First-principles data

* hP12-WB2 (space group P63/mmc): RPBE//rev-vdW-DF2 (remark: not checked against measurements) harmonic free energy of formation at 200 °C -0.336 eV/atom, harmonic free energy of formation at 300 °C -0.337 eV/atom, harmonic free energy of formation at 400 °C -0.338 eV/atom
* clean 2×1-reconstructed Si(001) surface, band of the symmetric Si-H stretch of SiH2 bonded to Ge and Si (mixed with the Si-H stretch of SiH3 bonded to Si; one mode per cell) at the reacting site after the step Si2H6(g) → Si2H5* + H* (at neighbouring atoms of two dimers in one row (bare Si and bare Ge)), slab model with a cell area of 2.4 nm²: rev-vdW-DF2 (remark: the product may have lower forms) mean length of the stretching bonds 1.498 Å
* α-cristobalite SiO2(101) with a surface NH2 density of 4.9 nm⁻², band of the antisymmetric N-H stretch of weakly hydrogen-bonded NH2 bonded to Si (one mode per cell) at the reacting site before the step N-H* + SiMe3(NMe2) → N-SiMe3* + HNMe2, slab model with a cell area of 1.6 nm²: r²SCAN+rVV10 (remark: such values missed their lab check in r2SCAN+rVV10; one of several forms of this termination) harmonic wavenumber 3609 cm-1, harmonic wavenumber with D in place of H 2655 cm-1
* wurtzite GaN, Mn_Ga, q = -1, S = 5/2, without phonon–carrier scattering, n_def = 1×10²⁰ cm⁻³: PBEsol (partly with r²SCAN force constants) + T-matrix and Boltzmann transport (remark: the same calculation in r2SCAN missed its lab check on dopants that give free carriers; the defect's scattering is probably a little low; leaves out scattering by the defect's spin or reorientation) mean phonon-defect scattering rate from the force-constant change alone (1 THz) 0.047 ns⁻¹, mean phonon-defect scattering rate from the force-constant change alone (1.5 THz) 0.24 ns⁻¹, mean phonon-defect scattering rate from the force-constant change alone (2 THz) 0.83 ns⁻¹, mean phonon-defect scattering rate from the force-constant change alone (3 THz) 7.2 ns⁻¹, mean phonon-defect scattering rate from the force-constant change alone (4 THz) 64 ns⁻¹, mean phonon-defect scattering rate from the force-constant change alone (6 THz) 42 ns⁻¹
* reaction Ti(C2H5)CpCl2* → TiCpCl2* + C2H5* on Al-terminated γ-TiAl(110): rev-vdW-DF2 (remark: this method puts whole depositions too far uphill) reaction energy (each species adsorbed separately) -0.60 eV
* the gas-phase reaction Co(acac)3 + H2O → Co(OH)(acac)2 + Hacac, acac: acetylacetonato: ωB97M-V//PBE0-D3(BJ) (remark: not checked against measurements; a ground state's spin is unsure) reaction enthalpy at 298 K 132.7 kJ/mol, Gibbs energy of reaction at 298 K and 1 bar 105 kJ/mol, Gibbs energy of reaction at 500 K and 1 bar 84 kJ/mol, Gibbs energy of reaction at 700 K and 1 bar 64 kJ/mol
* atomic Cu adsorbed on Al-terminated θ-CuAl2(001) precovered with 6.8 CH3 per nm², periodic surface cell of 1.46 square nanometres: optB88-vdW//rev-vdW-DF2 (remark: the same calculation in rev-vdW-DF2 missed its lab check on clean surfaces; the surface itself rearranges; the layer rearranges into a higher form than its reference, and a lower one may exist; an adsorbed atom has sunk below the surface) formation energy (against Cu(s)) -0.01 eV, change in adsorption energy from the clean surface (positive if weaker) -0.37 eV
* SrPdIn4 (space group Cmcm), structure optimized with r2SCAN, axes chosen so that b > c > a: DFT-PBEsol product ρλ of resistivity and mean free path (constant mean free path, along a) 12.8 ×10⁻¹⁶ Ω m², product ρλ of resistivity and mean free path (constant mean free path, along b) 21.4 ×10⁻¹⁶ Ω m², product ρλ of resistivity and mean free path (constant mean free path, along c) 18.0 ×10⁻¹⁶ Ω m², product ρλ of resistivity and mean free path (constant mean free path, from the conductivity's mean over directions) 16.6 ×10⁻¹⁶ Ω m²
* GaSb (space group F-43m), aluminum on a gallium site at an antiphase domain boundary lying on (110), q = 0, with respect to the same defect in the bulk: HSE06 on r²SCAN geometries (VASP) (remark: not checked against measurements) site energy (1.0 Å from the fault's middle, beside 1 Ga and 3 Sb) 0.135 eV, site energy (3.3 Å from the fault's middle, beside 4 Sb) 0.003 eV
* bare α-Al2O3(0001), N atom (in C9H24HfN3; bonded to 2 C and Hf, and to Al of the surface; one of 2 alike) of the adsorbed product of the step Hf(NEtMe)4 → Hf(NEtMe)3* + NEtMe*, coverage 0.73 per nm²: PBEsol ΔSCF on r²SCAN+rVV10 geometries (remark: not checked against measurements; the product may have lower forms) core-level N 1s binding-energy shift (relative to N bonded to 2 C and Hf in gaseous Hf(NEtMe)4) 0.75 eV
* oxygen vacancy near the a-Al2O3/a-SiO2 interface, z = 2.6 Å into a-Al2O3 (z = 0 at interface 1), bonding neighbors: 3 Al: HISS (remark: one site in one model; a nearby site is lower; a lower state of another sort isn't counted; not converged with the cell's size; a lower structure may be missing; the same calculation in HSE06 missed its lab check) transition level above valence band of amorphous Al2O3 (+2/+1) 3.51 eV
* InGaZnO4 (space group P2/m), Mn_Ga, ordered cations, ground-state configuration in each charge state: DFT-r2SCAN (remark: not checked against measurements) transition level above valence band (+1/0) 0.71 eV, pressure coefficient of the transition level's height above the valence band (+1/0) -2 meV/GPa, pressure coefficient of the transition level's depth below the conduction band (+1/0) 22 meV/GPa